an antiparallel bilayer of MgCl2 on HfS2 in AbC BaC stacking, sites lettered from the bottom, anions in capitals, strained to a common lattice / HSE06-D3(BJ) on r2SCAN+rVV10 geometries (remark: not checked against measurements; sensitive to the layer spacing, which this method didn't relax) / E − E(AbC AcB): 8.12 meV per unit cell
HfSSe/HfSe$_{2}$ heterobilayer (HfSSe on top, S-Hf-Se from the bottom) with the top layer slid 1/6 of the long cell diagonal from AbC CbA stacking, upper-case anion and lower-case cation sites, lettered from below, strained to a common lattice, AbC AcB located at 1/3 / r2SCAN+rVV10 (remark: not checked against measurements) / E − E(AbC AcB): 38.80 meV per unit cell / vertical distance between the nearest atomic planes of adjacent layers: 3.442 Å / potential step (top vacuum minus bottom vacuum): -56.5 mV
vertically stacked bilayer of ZrSSe over SnSe$_{2}$ (ZrSSe ordered S-Zr-Se from below) at the midway point between AbC AcB and AbC BaC stacking, sites labeled bottom to top, uppercase for anions and lowercase for cations, strained to the same lattice parameter / r2SCAN+rVV10 (remark: not checked against measurements) / E − E(AbC AcB): 7.86 meV per unit cell / vertical distance between the nearest atomic planes of adjacent layers: 3.217 Å / potential step (top vacuum minus bottom vacuum): -120.4 mV
CdI$_{2}$-type ZnBr$_{2}$ on HfSe$_{2}$ in antiparallel AbC BaC stacking, sites labeled bottom to top, uppercase for anions and lowercase for cations, strained to the same lattice parameter / rev-vdW-DF2 (remark: not checked against measurements; sensitive to the choice of valence shells) / E − E(AbC AcB): 9.28 meV per unit cell / vertical distance between the nearest atomic planes of adjacent layers: 3.230 Å
SnSSe (S-Sn-Se upward) on SnSe$_{2}$, AbC BaC stacked heterobilayer, sites labeled bottom to top, uppercase for anions and lowercase for cations, strained to the same lattice parameter / HSE06-D3(BJ) on r2SCAN+rVV10 geometries (remark: not checked against measurements; sensitive to the layer spacing, which this method didn't relax) / E − E(AbC AcB): -4.52 meV per unit cell
vertically stacked bilayer of PtSSe over ZrS$_{2}$ (PtSSe ordered S-Pt-Se from below) at the midway point between AbC AcB and AbC BaC stacking, sites labeled bottom to top, uppercase for anions and lowercase for cations, strained to the same lattice parameter / rev-vdW-DF2 (remark: not checked against measurements; sensitive to the choice of valence shells) / E − E(AbC AcB): 19.98 meV per unit cell / vertical distance between the nearest atomic planes of adjacent layers: 3.007 Å
an antiparallel bilayer of CdI2-type ZnCl2 on HfS2 in AbC CbA stacking, sites lettered from the bottom, anions in capitals, strained to a common lattice / rev-vdW-DF2 (remark: not checked against measurements) / E − E(AbC AcB): 56.74 meV per unit cell / vertical distance between the nearest atomic planes of adjacent layers: 3.564 Å / potential step (top vacuum minus bottom vacuum): 98.2 mV
antiparallel bilayer with MgCl$_{2}$ over PtSe$_{2}$ in the intermediate stacking half-way from AbC AcB to AbC BaC, sites labeled bottom to top, uppercase for anions and lowercase for cations, strained to the same lattice parameter / DFT (LDA) (remark: not checked against measurements) / E − E(AbC AcB): 10.50 meV per unit cell / vertical distance between the nearest atomic planes of adjacent layers: 3.166 Å / potential step (top vacuum minus bottom vacuum): 184.0 mV